Computed values

crystal  theory  remark  result
amorphous Te50Se36Ge14  r2SCAN+rVV10  a learned potential made the glass  gravimetric density 5.049 g/cc; modulus of elasticity in tension 17.4 GPa; CN_avg 2.38; mean bond length ⟨d⟩ 2.587 Å; formation energy relative to the pure elements -0.00772 eV/atom
amorphous B0.38Y0.34Si0.28OxNy (N/(N+O) = 0.2)  r2SCAN+rVV10  a learned potential made the glass  gravimetric density 3.586 g/cc; modulus of elasticity in tension 88.0 GPa; mean number of nearest neighbours around a cation 4.51; mean bond length ⟨d⟩ 1.932 Å; formation energy relative to the pure elements -2.76 eV/atom